First-principles data

According to r²SCAN+U, Rb₂NpO₄ in #139 (temperature: 300) (remark: without scattering by spins) has a lattice thermal conductivity in its best direction at 300 K by the Boltzmann equation in r2SCAN+U of 5.38 W/(m K), a mean lattice thermal conductivity with one isotope of each element at 300 K by the Boltzmann equation in r2SCAN+U of 4.22 W/(m K), a lattice thermal conductivity along a at 300 K by the Boltzmann equation in r2SCAN+U of 5.38 W/(m K), a lattice thermal conductivity along b at 300 K by the Boltzmann equation in r2SCAN+U of 5.38 W/(m K) and a lattice thermal conductivity along c at 300 K by the Boltzmann equation in r2SCAN+U of 1.85 W/(m K). At the r²SCAN+U level, Na2PbNiO4 in C2/c (temperature: 300) (remark: without scattering by spins) shows a lattice thermal conductivity in its best direction at 300 K by the Boltzmann equation in r2SCAN+U of 4.99 W/(m K), a mean lattice thermal conductivity with one isotope of each element at 300 K by the Boltzmann equation in r2SCAN+U of 3.81 W/(m K), a lattice thermal conductivity along a at 300 K by the Boltzmann equation in r2SCAN+U of 3.33 W/(m K), a lattice thermal conductivity along b at 300 K by the Boltzmann equation in r2SCAN+U of 3.13 W/(m K) and a lattice thermal conductivity along c at 300 K by the Boltzmann equation in r2SCAN+U of 4.64 W/(m K).